Computed values

At the DFT-r2SCAN level, SnV4O12(310) (C2) (remark: may be polar) shows a surface energy of 0.58 J m-2. According to r2SCAN+rVV10, NaPb2Se3 (Immm) has an average volume per atom of 26.7 Å³/atom.